According to r2SCAN+U, cuprous ferrite (CuFeO2) (I2_13, no. 199) has an E_f of -1.0 eV atom⁻¹. In experiments on CuFeO2 (R-3m), the formation enthalpy is -127.3 kcal/mol, or -1.38 eV/atom (single crystal, 298 K).